Computed values

DFT (LDA) run on Ta2PdS6 [No. 12], atomically thin sheet, 2-layer slab finished: electron work function = 5.83 eV
DFT-r2SCAN run on TiAu4(110) [No. 87], 4.6 Å thick layer finished: electron work function = 4.67 eV
DFT-PBE run on MgW(100) [No. 65], 10.1 Å thick layer finished: electron work function = 3.57 eV
optB88-vdW run on PtGe2 [Pnnm], (010) surface, 9.3 Å film finished: electron work function = 4.65 eV